Computed values

Q: What does DD-r2SCAN give for the (H(i) + O(i)) complex in monoclinic HfO2 (space group P2_1/c) (spin-polarized, total moment 1 μB at charge state -2 and 0 μB at charge state -3, not the lowest-energy structure but a metastable one at charge state -3) (remark: one charge is never the lowest (negative U); the pair isn't bound at some charges; the carrier changes its orbital on the way; one vibration describes it poorly; from an extrapolated curve; such barriers missed their lab check, and real ones can be far lower)?
A: The Marcus capture barrier (electron capture at charge -2) is 0.04 eV.

Task: estimate the optB88-vdW//rev-vdW-DF2 result for Pt(CH3)2(CO)2* ⟶ Pt(CH2)(CH3)(CO)2* + H* on a 15.8 nm⁻² Si-precovered, Si-terminated PtSi(011) surface (b < a < c) (slab area 1.58 × 10⁻¹⁴ cm² per cell) (remark: the same calculation in rev-vdW-DF2 missed its lab check on clean surfaces' barriers; the surface itself rearranges; the search may have missed a lower arrangement of the layer; a lower path, on which other bonds change too, may exist).
Answer: activation barrier from the adsorbed reactant 1.52 eV and energy of the transition state relative to the gas-phase reactant 0.20 eV